[rev-vdW-DF2] loss of one H atom from adsorbed CCCHCHO to the Cu(111) surface, leaving CCCHCO* and H*: stretched C-H bond length in the TS geometry (bond breaking) = 1.90 Å, ν_imag of the transition state (magnitude, slab frozen) = 323 cm-1, net charge on the adsorbate at the saddle point (Bader partitioning) = -0.77 e, ΔZPE‡ (forward) = -0.19 eV
[rev-vdW-DF2] reaction N(CH3)2* → CH3NCH2* + H* on Si-terminated tetragonal MoSi2(112) precovered with 1.6 N(CH3)2 per nm², surface cell area 1.24 nm²: stretched C-H bond length in the TS geometry (bond breaking) = 1.77 Å, ν_imag of the transition state (magnitude, slab frozen) = 649 cm-1, net charge on the adsorbate at the saddle point (Bader partitioning) = -0.75 e, ΔZPE‡ (forward) = -0.16 eV
[rev-vdW-DF2] reaction Ru(C6H6)(chd)* → Ru(cyclo[CH2CHCHCHCHCH])(C6H6)* + H* on Ru(0001) precovered with 7.5 H per nm², 1.59 nm² cell, chd: 1,3-cyclohexadiene: stretched C-H bond length in the TS geometry (bond breaking) = 1.60 Å, ν_imag of the transition state (magnitude, slab frozen) = 826 cm-1, net charge on the adsorbate at the saddle point (Bader partitioning) = -0.01 e, ΔZPE‡ (forward) = -0.15 eV
[rev-vdW-DF2] the reaction CH3C(O)CHCHCHC* + O* → CH2C(O)CHCHCHC* + OH* on Rh(211) (remark: the barrier may be too low, as DFT didn't follow the whole path): stretched C-H bond length in the TS geometry (bond breaking) = 1.44 Å, H···O distance in the TS geometry (bond making) = 1.19 Å, ν_imag of the transition state (magnitude, slab frozen) = 1157 cm-1, net charge on the adsorbate at the saddle point (Bader partitioning) = -1.34 e, ΔZPE‡ (forward) = -0.14 eV
[rev-vdW-DF2] loss of one H atom from adsorbed CHCHCHCHC to the Ir(111) surface, leaving CCHCHCHC* and H*: stretched C-H bond length in the TS geometry (bond breaking) = 1.32 Å, ν_imag of the transition state (magnitude, slab frozen) = 209 cm-1, net charge on the adsorbate at the saddle point (Bader partitioning) = -0.56 e, ΔZPE‡ (forward) = -0.13 eV
[rev-vdW-DF2] the reaction CH3CH2CH3* → CH3CHCH3* + H* on Si-terminated NiSi2(111): stretched C-H bond length in the TS geometry (bond breaking) = 1.54 Å, ν_imag of the transition state (magnitude, slab frozen) = 1213 cm-1, net charge on the adsorbate at the saddle point (Bader partitioning) = -0.34 e, ΔZPE‡ (forward) = -0.16 eV
[rev-vdW-DF2] reaction (Cp)* → cyclo[CCHCHCHCH]* + H* on Si-terminated IrSi(011) (axes b < a < c): stretched C-H bond length in the TS geometry (bond breaking) = 1.54 Å, ν_imag of the transition state (magnitude, slab frozen) = 775 cm-1, net charge on the adsorbate at the saddle point (Bader partitioning) = -0.50 e, ΔZPE‡ (forward) = -0.14 eV
[rev-vdW-DF2] the reaction Co(iPr-amd)2* → Co(CH3CH(CH2)NC(CH3)NCH(CH3)CH3)(iPr-amd)* + H* on Al/Co-terminated CoAl(110), iPr-amd: N,N'-diisopropylacetamidinate: stretched C-H bond length in the TS geometry (bond breaking) = 1.48 Å, ν_imag of the transition state (magnitude, slab frozen) = 933 cm-1, net charge on the adsorbate at the saddle point (Bader partitioning) = -1.30 e, ΔZPE‡ (forward) = -0.06 eV
[rev-vdW-DF2] CH₃CH₂CH₂(a) → CH₃CHCH₂(a) + H(a) on the Al-terminated (110) face of Al₃Ta: stretched C-H bond length in the TS geometry (bond breaking) = 1.98 Å, ν_imag of the transition state (magnitude, slab frozen) = 260 cm-1, net charge on the adsorbate at the saddle point (Bader partitioning) = -0.83 e, ΔZPE‡ (forward) = -0.16 eV
[rev-vdW-DF2] CH₂C(CH)CH₂* → CH₂C(C)CH₂* + H* on the N-terminated ε-TaN(101̄1) surface: stretched C-H bond length in the TS geometry (bond breaking) = 1.63 Å, ν_imag of the transition state (magnitude, slab frozen) = 816 cm-1, net charge on the adsorbate at the saddle point (Bader partitioning) = -1.62 e, ΔZPE‡ (forward) = -0.13 eV
[rev-vdW-DF2] elementary step CH₃N(CH)CH₂* → CH₃N(CH)CH* + H* at the Al/Rh-terminated (110) surface of RhAl: stretched C-H bond length in the TS geometry (bond breaking) = 1.66 Å, ν_imag of the transition state (magnitude, slab frozen) = 817 cm-1, net charge on the adsorbate at the saddle point (Bader partitioning) = -0.64 e, ΔZPE‡ (forward) = -0.14 eV
[rev-vdW-DF2] (CH₃)₂NNH₂* + O* → CH₃N(CH₂)NH₂* + OH* step on the (110) surface of Mo: stretched C-H bond length in the TS geometry (bond breaking) = 1.51 Å, H···O distance in the TS geometry (bond making) = 1.17 Å, ν_imag of the transition state (magnitude, slab frozen) = 1092 cm-1, net charge on the adsorbate at the saddle point (Bader partitioning) = -1.07 e, ΔZPE‡ (forward) = -0.14 eV